Simulation summary

Al3AsGa3P5 [Cm, No. 8] by DFT (PBE) (remark: doubtful: it includes the strain energy of another functional's geometry) -> formation energy referenced to the Cm phases of AlGaAs2 and AlGaP2 1.827 meV per atom